{"compound": "hexagonal NaBaCe2(CO3)4F", "space_group": "P63/mmc, No. 194", "method": "r2SCAN+U", "vibrational free energy F_vib at T = 50 K [meV/atom]": 95, "vibrational free energy F_vib at T = 100 K [meV/atom]": 93, "vibrational free energy F_vib at T = 200 K [meV/atom]": 81, "vibrational free energy F_vib at T = 298 K [meV/atom]": 63, "vibrational free energy F_vib at T = 600 K [meV/atom]": -23, "vibrational free energy F_vib at T = 1000 K [meV/atom]": -189}
{"compound": "tetragonal Sr2CuO2I2", "space_group": "I4/mmm, No. 139", "method": "r2SCAN+rVV10", "vibrational free energy F_vib at T = 50 K [meV/atom]": 34, "vibrational free energy F_vib at T = 100 K [meV/atom]": 30, "vibrational free energy F_vib at T = 200 K [meV/atom]": 10, "vibrational free energy F_vib at T = 298 K [meV/atom]": -20, "vibrational free energy F_vib at T = 600 K [meV/atom]": -155, "vibrational free energy F_vib at T = 1000 K [meV/atom]": -392}
{"compound": "tetragonal CaIn2Te4", "space_group": "I422, No. 97", "method": "r2SCAN+rVV10", "vibrational free energy F_vib at T = 50 K [meV/atom]": 17, "vibrational free energy F_vib at T = 100 K [meV/atom]": 8, "vibrational free energy F_vib at T = 200 K [meV/atom]": -24, "vibrational free energy F_vib at T = 298 K [meV/atom]": -67, "vibrational free energy F_vib at T = 600 K [meV/atom]": -245, "vibrational free energy F_vib at T = 1000 K [meV/atom]": -541}
{"compound": "Al4(P2S6)3", "space_group": "C2", "method": "r2SCAN+rVV10", "vibrational free energy F_vib at T = 50 K [meV/atom]": 54, "vibrational free energy F_vib at T = 100 K [meV/atom]": 52, "vibrational free energy F_vib at T = 200 K [meV/atom]": 41, "vibrational free energy F_vib at T = 298 K [meV/atom]": 22, "vibrational free energy F_vib at T = 600 K [meV/atom]": -77, "vibrational free energy F_vib at T = 1000 K [meV/atom]": -265}
{"compound": "K2CuNbS4", "space_group": "Fddd", "method": "r2SCAN+rVV10", "vibrational free energy F_vib at T = 50 K [meV/atom]": 34, "vibrational free energy F_vib at T = 100 K [meV/atom]": 29, "vibrational free energy F_vib at T = 200 K [meV/atom]": 8, "vibrational free energy F_vib at T = 298 K [meV/atom]": -23, "vibrational free energy F_vib at T = 600 K [meV/atom]": -161, "vibrational free energy F_vib at T = 1000 K [meV/atom]": -403}
{"compound": "trigonal Er2O2(CN2)", "space_group": "P-3m1, No. 164", "method": "DFT-r2SCAN", "vibrational free energy F_vib at T = 50 K [meV/atom]": 85, "vibrational free energy F_vib at T = 100 K [meV/atom]": 83, "vibrational free energy F_vib at T = 200 K [meV/atom]": 74, "vibrational free energy F_vib at T = 298 K [meV/atom]": 57, "vibrational free energy F_vib at T = 600 K [meV/atom]": -28, "vibrational free energy F_vib at T = 1000 K [meV/atom]": -193}
{"compound": "tetragonal KInTe2", "space_group": "I4/mcm, No. 140", "method": "r2SCAN+rVV10", "vibrational free energy F_vib at T = 50 K [meV/atom]": 17, "vibrational free energy F_vib at T = 100 K [meV/atom]": 9, "vibrational free energy F_vib at T = 200 K [meV/atom]": -22, "vibrational free energy F_vib at T = 298 K [meV/atom]": -64, "vibrational free energy F_vib at T = 600 K [meV/atom]": -239, "vibrational free energy F_vib at T = 1000 K [meV/atom]": -531}
{"compound": "rhombohedral Au3SbS3", "space_group": "R3c, No. 161", "method": "DFT-r2SCAN", "vibrational free energy F_vib at T = 50 K [meV/atom]": 29, "vibrational free energy F_vib at T = 100 K [meV/atom]": 22, "vibrational free energy F_vib at T = 200 K [meV/atom]": -5, "vibrational free energy F_vib at T = 298 K [meV/atom]": -41, "vibrational free energy F_vib at T = 600 K [meV/atom]": -197, "vibrational free energy F_vib at T = 1000 K [meV/atom]": -462}
{"compound": "monoclinic K7Fe5S10", "space_group": "C2/c, No. 15", "method": "r2SCAN+rVV10", "vibrational free energy F_vib at T = 50 K [meV/atom]": 33, "vibrational free energy F_vib at T = 100 K [meV/atom]": 29, "vibrational free energy F_vib at T = 200 K [meV/atom]": 9, "vibrational free energy F_vib at T = 298 K [meV/atom]": -21, "vibrational free energy F_vib at T = 600 K [meV/atom]": -155, "vibrational free energy F_vib at T = 1000 K [meV/atom]": -392}
{"compound": "orthorhombic MnSc2TeO8", "space_group": "Cmmm, No. 65", "method": "r2SCAN+U", "vibrational free energy F_vib at T = 50 K [meV/atom]": 74, "vibrational free energy F_vib at T = 100 K [meV/atom]": 74, "vibrational free energy F_vib at T = 200 K [meV/atom]": 67, "vibrational free energy F_vib at T = 298 K [meV/atom]": 55, "vibrational free energy F_vib at T = 600 K [meV/atom]": -19, "vibrational free energy F_vib at T = 1000 K [meV/atom]": -172}
{"compound": "trigonal CaMg2S3", "space_group": "P-3m1, No. 164", "method": "DFT-r2SCAN", "vibrational free energy F_vib at T = 50 K [meV/atom]": 40, "vibrational free energy F_vib at T = 100 K [meV/atom]": 38, "vibrational free energy F_vib at T = 200 K [meV/atom]": 26, "vibrational free energy F_vib at T = 298 K [meV/atom]": 3, "vibrational free energy F_vib at T = 600 K [meV/atom]": -107, "vibrational free energy F_vib at T = 1000 K [meV/atom]": -313}
{"compound": "rhombohedral AlN", "space_group": "R3m, No. 160", "method": "DFT-r2SCAN", "vibrational free energy F_vib at T = 50 K [meV/atom]": 99, "vibrational free energy F_vib at T = 100 K [meV/atom]": 99, "vibrational free energy F_vib at T = 200 K [meV/atom]": 96, "vibrational free energy F_vib at T = 298 K [meV/atom]": 88, "vibrational free energy F_vib at T = 600 K [meV/atom]": 36, "vibrational free energy F_vib at T = 1000 K [meV/atom]": -84}